Computed values

crystal & system & functional & remark & Arrhenius E_a for molecular desorption at 250 °C [eV] & log10 of the molecular desorption rate constant in s⁻¹ at 150 °C & log10 of the molecular desorption rate constant in s⁻¹ at 250 °C & log10 of the molecular desorption rate constant in s⁻¹ at 350 °C \\
\hline
methyl-terminated amorphous SiO₂ with residual OH (2.8 Si-CH₃ and 1.4 OH per nm²), a model of SiOCH & bis(ethylcyclopentadienyl)ruthenium adsorbed on a full inhibitor layer of (diethylamino)trimethylsilane (bound by SiMe3(NEt2) + H* → SiC3H9* + C4H11N; 0.7 per nm²), cell footprint 1.45 nm² & transition-state theory on HSE06-D3(BJ)//r2SCAN+rVV10 & not checked against measurements; one patch of a glass that a learned potential made; the slab may have a lower form; with estimated vibrations & 0.79 & 8.8 & 10.6 & 11.8 \\